amorphous SiO2 with an amorphous Hf0.5Zr0.5O2 overlayer, O atom (bonded to 1 Si at 1.61 Å and 1 Zr at 1.95 Å with an angle of 159°; 0.1 Å into the amorphous Hf0.5Zr0.5O2 from the interface) in a stack / HSE06 (remark: one small model of the interface) / intrinsic-atomic-orbital (IAO) charge of O (ground state) -0.85 e
o-phase HfO2(100) on an amorphous SiO2 layer, O atom (bonded to 2 Si at 1.67 to 1.71 Å and 2 Hf at 2.47 to 2.52 Å; 0.3 Å into the amorphous SiO2 from the interface) in a stack / HSE06 (remark: one small model of the interface) / intrinsic-atomic-orbital (IAO) charge of O (ground state) -0.87 e
SiO2 on (110)-oriented Si, O atom (bonded to 2 Si at 1.66 to 1.68 Å with an angle of 120°; 1.5 Å from the defect's centre; 0.3 Å into the Si from the interface) at a Si vacancy (charge 0; 1.0 Å into the Si from the interface) in a stack / HSE06 (remark: one small model of the interface; atoms move off their sites) / intrinsic-atomic-orbital (IAO) charge of O (ground state) -0.91 e
HfSiO4 on (001)-oriented Si, O atom (bonded to 2 Si at 1.62 to 1.63 Å with an angle of 124°; 3.0 Å into the amorphous HfSiO4 from the interface) in a stack / HSE06 (remark: one small model of the interface) / intrinsic-atomic-orbital (IAO) charge of O (ground state) -0.91 e